Computed values

Calculations on the 96 O atoms in low-density amorphous InGaZnO4 (5.53 g/cm³) (defect-free, quenched sample 3) with DFT-r2SCAN (remark: not checked against measurements; a learned potential made the glass) yield a mean initial-state O 1s binding-energy shift (of the 4 bonded to 2 In and 1 Zn, relative to the mean of all) of -0.39 eV, a mean initial-state O 1s binding-energy shift (of the 4 bonded to 2 In and 2 Zn, relative to the mean of all) of 0.04 eV, a mean initial-state O 1s binding-energy shift (of the 6 bonded to 3 In, relative to the mean of all) of -0.31 eV, a mean initial-state O 1s binding-energy shift (of the 7 bonded to 3 In and 1 Ga, relative to the mean of all) of 0.13 eV, a mean initial-state O 1s binding-energy shift (of the 5 bonded to 3 In and 1 Zn, relative to the mean of all) of 0.10 eV and a mean initial-state O 1s binding-energy shift (of the 11 bonded to 1 In and 2 Ga, relative to the mean of all) of 0.14 eV.